Formula, Space group, Case, Theory, Remark, Result
Sr2CuO2Cl2, I4/mmm, -, PBEsol+DMFT, -, largest long-lived d-shell local moment in the paramagnetic state 0.811 Bohr magnetons; maximum equal-time d-shell moment 0.922 Bohr magnetons
wolframite-type NiMoO4, P2/c, "(001) surface, 9.7 Å film", PBEsol+DMFT, not the ground state, largest long-lived d-shell local moment in the paramagnetic state 1.834 Bohr magnetons; maximum equal-time d-shell moment 1.888 Bohr magnetons
Al₃Ni₄Hf, P4/mmm, "Al_Hf⁰, 32-atom cell", PBEsol+DMFT, -, largest long-lived d-shell local moment in the paramagnetic state 0.051 Bohr magnetons; maximum equal-time d-shell moment 0.985 Bohr magnetons
Ni₂CoSe₄(010) surface, C2/m, 3.6 Å film, PBEsol+DMFT, -, largest long-lived d-shell local moment in the paramagnetic state 0.248 Bohr magnetons; maximum equal-time d-shell moment 1.544 Bohr magnetons; effective mass enhancement 1.291